Simulation summary

CuFeS2 (I-42d) | r2SCAN | theoretical density 4.23 g/cm³ | energy above the convex hull of competing phases -39 meV atom⁻¹ | atomization energy per atom 4.16 eV/atom [experimental value: density = 4.28 g/cm³ (chalcopyrite)]
MnAs (manganese arsenide) (Fm-3m) | r2SCAN | theoretical density 6.04 g/cm³ | energy above the convex hull of competing phases 49 meV atom⁻¹ | atomization energy per atom 3.45 eV/atom | total DOS at the Fermi energy 0.30 per eV per atom [experimental value: MnAs (P63/mmc): density = 6.18 g/cm³]
GaSnSbSe5 (P21/m) | r²SCAN+rVV10 | calculated min. direct gap 0.58 eV
FeCuGa intermetallic (P63/mmc), (11-24) slab | r2SCAN | work function 4.57 eV
Fe3BO6 (Pnma) | r²SCAN+U | theoretical density 4.74 g/cm³ | energy above the convex hull of competing phases 3 meV atom⁻¹
hexagonal Sc3In (P63/mmc) | derived from the RPA on formation and cohesion (on r²SCAN's orbitals) | compound E_f per In atom (RPA) -1.06 eV
NiSe4 (C2/m) | r²SCAN+rVV10 (remark: the magnetic order is undecided) | maximum local magnetic moment 0.33 μB | magnetic polarization J 0.02 T | absolute value of the spin polarization at E_F 32 % | magnetic energy difference ΔE = E_other − E_FM (lowest-energy other order) 1 meV per magnetic atom
LiCuO2 (Fd-3m) | r²SCAN+U | net magnetic moment μ 0.50 μ_B/atom
Sr2Y2CP2 (Cm) | r2SCAN | V/N 28.3 Å3/atom
Li4BaTe3 (R-3m), compare: mixture | BEEF-vdW | energy of formation ΔE_f at the BEEF-vdW level -1.239 eV/atom | BEEF-vdW ensemble spread in E_form 0.111 eV/atom | spread in the energy relative to the mixture of competing phases 9 meV atom⁻¹ | ensemble fraction with E < E(competing-phase mixture) 4 %
Bi2Fe2O5 (bismuth iron oxide) (Pna21) | r²SCAN+U+rVV10 | enthalpy of formation -1.34 eV/atom
FeGeS2 (Pnma) | r²SCAN+rVV10 | maximum local magnetic moment 3.12 μB | magnetic polarization J 0.00 T | magnetic energy difference ΔE = E_other − E_FM (lowest-energy other order) -128.7 meV per magnetic atom
Fe7Ta3O18 (P312) | r2SCAN (remark: the magnetic order is undecided) | net magnetic moment μ 0.18 μ_B/atom
SrTeSe2 (Aea2) | r²SCAN+rVV10 | V/N 30.1 Å3/atom
Fe2B3 (iron boride) (P21/m) | r2SCAN | bulk elastic modulus 259 GPa
CuIn3Si2 (C2/m) | r2SCAN | enthalpy of formation 0.01 eV/atom